Computed values

Neutral V_{Hf} in a sheet of PtZrHfS6 (36-atom host supercell) was studied in HSE06@PBE, where its EA equals 6.51 eV.